Calculated properties

| Crystal | Symmetry | System | Functional | Result | measured |
|---|---|---|---|---|---|
| Ti-Nb-Fe compound Ti2Nb4Fe7 | R-3m, #166 | - | PBE | unit cell dimension a 4.827 Å; cell parameter along the c axis 26.79 Å | - |
| palladium nickel silicide PdNiSi | P3m1, #156 | ε_[1-100] = +1%, uniaxial | PBEsol | unit cell dimension a 3.971 Å; cell parameter along the c axis 5.577 Å; density 8.488 g cm⁻³; average nearest-neighbor distance ⟨d_NN⟩ 2.348 Å; minimum first-shell coordination distance d_min of Ni 2.229 Å; longest Ni–X distance (X = first-shell neighbor) 2.938 Å | - |
| wurtzite MgTe | - | - | PBEsol | unit cell dimension a 4.562 Å; cell parameter along the c axis 7.415 Å; density 3.775 g cm⁻³; average nearest-neighbor distance ⟨d_NN⟩ 2.788 Å | a = 4.53, c = 7.35 Å (wurtzite), density = 3.86 g/cm³ (wurtzite, calculated density) |
| Ba1 Br1 P1 Yb1 | R3m, #160 | - | PBE | unit cell dimension a 4.445 Å; cell parameter along the c axis 22.55 Å; density 5.441 g cm⁻³; average nearest-neighbor distance ⟨d_NN⟩ 3.038 Å | - |